Computed values

crystal, symmetry, case, functional, remark, result
diamond cubic silicon, #227, "(N_Si + Ga_Si) complex, defect charge of 0", r²SCAN, such values missed their lab check; one k-point can split like atoms by about 0.3 eV; the frozen core may make Si's shifts 10 to 20% too large, "initial-state Si 2p core-level binding-energy shift relative to the perfect crystal, averaged over 3 atoms 2.6 Å from the defect center 1.00 eV; initial-state Si 2p core-level binding-energy shift relative to the perfect crystal, averaged over 3 atoms 3.1 Å from the defect center -0.27 eV; initial-state Si 2p core-level binding-energy shift relative to the perfect crystal, averaged over 4 atoms 3.8 Å from the defect center 0.14 eV; initial-state Si 2p core-level binding-energy shift relative to the perfect crystal, averaged over 3 atoms 4.7 Å from the defect center -0.02 eV; initial-state Si 2p core-level binding-energy shift relative to the perfect crystal, averaged over 3 atoms 5.0 Å from the defect center -0.01 eV"
alpha-quartz silica, -, "(H_i + Sn_Si) complex, defect charge of +1", r²SCAN, such values missed their lab check; the frozen core may make Si's shifts 10 to 20% too large, "initial-state Si 2p core-level binding energy shift relative to the pristine crystal for an atom 2.6 Å from the defect center 1.49 eV; initial-state Si 2p core-level binding energy shift relative to the pristine crystal for an atom 3.2 Å from the defect center 0.66 eV; initial-state Si 2p core-level binding-energy shift relative to the perfect crystal, averaged over 2 atoms 3.9 Å from the defect center 0.90 eV; initial-state Si 2p core-level binding energy shift relative to the pristine crystal for an atom 4.0 Å from the defect center 0.67 eV"